Computed values

crystal; space group; method; remark; result
MoEr2O5; C2/m; DFT-r2SCAN; -; bulk modulus K 184 GPa
TiNi2BaO6; P1; r2SCAN+U; -; calculated bandgap energy 0.2 eV
Ga3Sr2Si4; Ibam; DFT-r2SCAN; -; magnetic moment 0.0 μB/atom
Pt2TaB; P-1; DFT-r2SCAN; -; magnetic moment 0.0 μB/atom
BiSc2AlTe5; P3m1; r2SCAN+rVV10; -; "D_calc 5.65 g/cm3; ΔE vs. competing phases 39 meV atom⁻¹; atomization energy per atom 3.97 eV per atom; DOS at the Fermi level 0.08 per eV per atom"
TaCu3Se3S; R3m; DFT-r2SCAN; -; "modulus of rigidity 25 GPa; modulus of elasticity 62 GPa"
α-As2Te3; C2/m; rev-vdW-DF2; -; "chain binding energy 441 meV/Å; formation energy of a single chain from the most stable bulk polymorph 441 meV/Å"
PdCoSr; P-3m1; DFT-r2SCAN; -; "D_calc 5.55 g/cm3; ΔE vs. competing phases 343 meV atom⁻¹; atomization energy per atom 3.60 eV per atom; DOS at the Fermi level 0.61 per eV per atom"
rock-salt scandium arsenide(100) surface; Fm-3m; r2SCAN+rVV10; -; surface energy γ 0.9 J m⁻²
LiCuIn2Te4; P2221; r2SCAN+rVV10; -; first-step gravimetric O2 capacity 3.9 %
CrPdSe3; P21/m; r2SCAN+rVV10; the magnetic order is undecided; "largest site-resolved magnetic moment 3.26 μ_B; net magnetization 0.37 T; magnitude of the spin polarization at the Fermi level 30 %; lowest energy among non-FM spin configurations, referenced to FM 0.0 meV per magnetic atom"
ordered AlAs0.5P0.5; P-4m2; DFT-HSE06; -; calculated minimum direct band gap 2.12 eV